Simulation summary

formula, space group, theory, energy of formation ΔEf from a machine-learned interatomic potential at the geometry optimized with that potential rather than DFT [eV atom⁻¹], "MLIP energy above competing phases (MLIP-relaxed structure, no DFT relaxation) [meV per atom]"
Ti2BC, No. 12, "a learned potential, on a structure that the potential relaxed and DFT didn't", -0.887, 22